{"compound": "cubic NiP₄Rh₃Ru₄", "space_group": "P-43m", "method": "SevenNet-0 (machine-learned potential)", "wavenumber of the lowest-lying optical phonon at the Brillouin zone centre (negative if imaginary) [cm⁻¹]": 83.03}
{"compound": "CoCu5", "space_group": "Cmmm", "system": "on the lattice of PdCu5", "method": "PET-OMat-S (machine-learned potential)", "wavenumber of the lowest-lying optical phonon at the Brillouin zone centre (negative if imaginary) [cm⁻¹]": 133.2}
{"compound": "In5Sb3Te3", "space_group": "Pmm2", "method": "PET-OMat-S (machine-learned potential)", "wavenumber of the lowest-lying optical phonon at the Brillouin zone centre (negative if imaginary) [cm⁻¹]": 22.46}
{"compound": "tetragonal PtTa₇", "space_group": "I4/mmm", "method": "BLYP", "volume [Å³/atom]": 18.3}
{"compound": "monoclinic CSi₆Sn₃", "space_group": "Cm", "method": "r2SCAN", "mean Sn NN distance [Å]": 2.237}
{"compound": "rhombohedral AlB₃Sb₄", "space_group": "R3m", "method": "PBEsol", "density of electronic states g(E) within roughly 0.2 eV on either side of the Fermi level [states/eV per atom]": 0.149}
{"compound": "Cu3Au-type Cu₃Pt", "system": "(001) in-plane biaxial strain of +2.4%", "method": "r2SCAN-L", "volume [Å³/atom]": 13.0}
{"compound": "rhombohedral AsAuSn", "space_group": "R3m", "method": "MS2", "volume [Å³/atom]": 28.8}
{"compound": "CuAlSO", "space_group": "P2/m", "method": "r2SCAN", "mean O–neighbor distance (4 nearest neighbors) [Å]": 2.046, "mean S–neighbor distance (4 nearest neighbors) [Å]": 2.345}
{"compound": "MgZnO2", "space_group": "P3m1", "system": "-1% biaxial strain in the (0001) plane", "method": "PBEsol on HSE06 bands + spin-orbit coupling", "directionally averaged electron mobility at 300 K [cm² V⁻¹ s⁻¹]": 188.2, "mean electron mobility in the plane of strain at 300 K [cm² V⁻¹ s⁻¹]": 210.1, "electron mobility perpendicular to the strained plane at 300 K [cm² V⁻¹ s⁻¹]": 144.6}
{"compound": "triclinic Ge₃OSe₅", "space_group": "P1", "method": "PBEsol", "hole effective mass (harmonic mean over directions) [m0]": 0.876, "modulus of rigidity (Hill average) [GPa]": 15.03, "E_Hill [GPa]": 37.53, "maximum phonon frequency at Γ (simulation cell) [cm⁻¹]": 725.4, "mixing energy relative to GeO₂ and GeSe₂ in the P3121 structure [meV per atom]": 38.52, "Voigt-Reuss-Hill Poisson ratio ν_VRH": 0.249}
{"compound": "rhombohedral AuBrO₂Sr₂", "space_group": "R-3m", "method": "SevenNet-l3i5 (machine-learned potential)", "bulk modulus B [GPa]": 48}